Simulation summary

crystal; space group; case; functional; Curie-Weiss temperature from energy mapping [K]
Ni3(AsO4)2; Cmce; transition: either; r²SCAN+U fit to orders; -19